DFT results

* beta-SrCN2 (R-3m): Slack's formula on r²SCAN+rVV10's elastic constants phonon thermal conductivity at T = 300 K (Slack model) 0.2 W m-1 K-1
* Ag16In16PSe15S15At (P1): Slack's formula on r²SCAN's elastic constants phonon thermal conductivity at T = 300 K (Slack model) 0.2 W m-1 K-1
* monoclinic RbGaSe3 (P2_1/c): Slack's formula on r²SCAN+rVV10's elastic constants phonon thermal conductivity at T = 300 K (Slack model) 0.1 W m-1 K-1
* triclinic Sr16AcBi7Sc7PaO48 (P-1): Slack's formula on r²SCAN's elastic constants phonon thermal conductivity at T = 300 K (Slack model) 2.6 W m-1 K-1
* monoclinic CsK6Lu7Hf5O24 (C2/m): Slack's formula on r²SCAN's elastic constants phonon thermal conductivity at T = 300 K (Slack model) 0.4 W m-1 K-1
* triclinic Ca23PbW7PoO48 (P-1): Slack's formula on r²SCAN's elastic constants phonon thermal conductivity at T = 300 K (Slack model) 2.5 W m-1 K-1
* AuGe7V16O48 (P1): Slack's formula on r²SCAN+U's elastic constants phonon thermal conductivity at T = 300 K (Slack model) 2.6 W m-1 K-1